DFT results

LaCu$_{2}$Al$_{5}$ (Immm, orthorhombic) by DFT-r2SCAN → density of states at the Fermi energy 0.29 per eV per atom
Li2GeVO5 (P4/nmm) by r2SCAN+U → G 56.3 GPa, elastic modulus 143 GPa, lateral contraction ratio ν 0.27, D$_{calc}$ 3.78 g/cm^3, B 98.1 GPa, universal anisotropy 0.56